Compound, Space group, System, Theory, Remark, Result
4H-SiC, P63mc, "vacancy of C next to a vacancy of Si, on the hexagonal site of Si and the quasi-cubic site of C, net spin 1 μB at charge +1 and 2 μB at charge 0", HISS, the spin is unsure; may be a broken-symmetry spin state; this method missed its lab check, charge-state transition level (+1/0) referenced to the VBM 1.54 eV; charge-state transition level (+1/0) under the CBM 2.14 eV
single Al impurity in phosphosilicate glass at 1 P : 8 Si, -, mean over cells' lowest sites, DD-PBE0 on r2SCAN geometries, not checked against measurements; the glass is a bond-switching model; charge or spin leaves the guest in some cells, charge-state transition level (+1/0) referenced to the VBM 5.93 eV
rutile germanium oxide, "P42/mnm, No. 136", point defect B_{O}, r2SCAN with HSE06 band edges, an unsure finite-size correction; a charge may not be stable; the host's gap may be too narrow; the carriers probably lie mostly on the host's atoms, charge-state transition level (+5/+4) referenced to the VBM 1.79 eV; charge-state transition level (+5/+4) under the CBM 1.97 eV; charge-state transition level (+4/+3) referenced to the VBM 1.93 eV; charge-state transition level (+4/+3) under the CBM 1.83 eV
free-standing single layer of 1T-SnS2 with one adsorbed potassium atom, -, -, dielectric-dependent range-separated hybrid r2SCAN, depends on the cell's size; such values missed their lab check, charge-state transition level (0/-1) referenced to the VBM 3.29 eV; charge-state transition level (0/-1) under the CBM 0.29 eV; position of the 0/-1 defect transition level relative to E_vac -4.73 eV
β-Ga2O3, C2/m, "interstitial C, net spin 1 μB at charge +3 and 0 μB at charge +2, in a metastable form at charge +2", DD-r2SCAN, one charge is never the lowest (negative U), charge-state transition level (+3/+2) referenced to the VBM 3.03 eV; charge-state transition level (+3/+2) under the CBM 2.52 eV
β-trisilicon tetranitride, -, "point defect As_{N}, on the N site with 3 Si neighbours at a mean 1.74 Å, net spin 1 μB at charge +1 and 0 μB at charge 0, in a metastable form at charge +1", HSE06 hybrid DFT, one charge is never the lowest (negative U), charge-state transition level (+1/0) referenced to the VBM 0.88 eV; charge-state transition level (+1/0) under the CBM 4.89 eV
diamond cubic Si, Fd-3m, "Sb on Si's site next to interstitial N, net spin 1 μB at charge +1 and 0 μB at charge 0", DD-r2SCAN, -, charge-state transition level (+1/0) referenced to the VBM 0.38 eV; charge-state transition level (+1/0) under the CBM 0.77 eV
added Al atom in a-MgSiO3, -, mean over cells' lowest sites, PBEsol on r2SCAN geometries, "not checked against measurements; a learned potential made the glass; a charge between them is left out, as it didn't stay on the guest", charge-state transition level (+3/+1) referenced to the VBM 2.67 eV
corundum (aluminium oxide), -, "point defect C_{i}, net spin 1 μB at charge -1 and 0 μB at charge -2", DD-r2SCAN, -, charge-state transition level (-1/-2) referenced to the VBM 6.60 eV; charge-state transition level (-1/-2) under the CBM 3.55 eV
cubic Y2O3, Ia-3, interstitial Si, DD-RSH-CAM, a lower state may be missing; a charge may not be stable; the host's gap may be too wide; this method missed its lab check, charge-state transition level (+4/+3) referenced to the VBM 4.85 eV; charge-state transition level (+4/+3) under the CBM 2.23 eV; charge-state transition level (+3/+2) referenced to the VBM 4.90 eV; charge-state transition level (+3/+2) under the CBM 2.18 eV
monoclinic HfO2, P21/c, "Hg on Hf's site, net spin 1 μB at charge -1 and 0 μB at charge -2", HISS, this method missed its lab check, charge-state transition level (-1/-2) referenced to the VBM 1.84 eV; charge-state transition level (-1/-2) under the CBM 4.74 eV
2H-tungsten disulphide, "P63/mmc, No. 194", point defect Sb_{W}, DD-RSH-CAM, this method missed its lab check, charge-state transition level (0/-1) referenced to the VBM 0.30 eV; charge-state transition level (0/-1) under the CBM 1.32 eV
bixbyite indium sesquioxide, -, point defect Co_{i}, HSE06 hybrid DFT, a lower state may be missing; less sure for a partly filled d or f shell; the host's gap may be too narrow; this method missed its lab check, charge-state transition level (+3/+2) referenced to the VBM 0.58 eV; charge-state transition level (+3/+2) under the CBM 2.02 eV
InGaZnO4, P2/m, "S on O's site, with its cations ordered, on the O site with 1 Ga + 3 In neighbours at a mean 2.15 Å, net spin 0 μB at charge +6 and 1 μB at charge +5, in a metastable form at charge +6", HSE06 hybrid DFT, it has rearranged away from the named sites; the same atoms are lower as another defect; one charge is never the lowest (negative U); an unsure charge correction, charge-state transition level (+6/+5) referenced to the VBM 1.31 eV; charge-state transition level (+6/+5) under the CBM 1.71 eV
Hf adsorbed on free-standing single-layer 2H-MoS2, -, -, rev-vdW-DF2, the same atoms are lower as another defect; such values missed their lab check, charge-state transition level (0/-1) referenced to the VBM 2.01 eV; charge-state transition level (0/-1) under the CBM -0.28 eV; position of the 0/-1 defect transition level relative to E_vac -4.15 eV
α-quartz SiO2, P3221, "F on O's site, in its lowest form at each charge", HSE06 hybrid DFT, not checked against measurements, charge-state transition level (+1/-1) referenced to the VBM 5.19 eV; ∂(ε(+1/-1) − E_VBM)/∂P 3 meV/GPa; d[EC − ε(+1/-1)]/dP 102 meV/GPa